Simulation summary

Q: What does PBEsol+SOC give for AlAg (P4/nmm) (2 + 2 superlattice)?
A: The electronic density of states near the Fermi level (within about 0.4 eV) is 0.364 states/eV per atom.

Q: What does PBE+D3(BJ) give for Zn2CdMgS3Te (Pmm2) (superlattice with 1/1 periodicity) (remark: doubtful: it includes the strain energy of another functional's geometry)?
A: The formation energy from the elements is -0.82 eV/atom.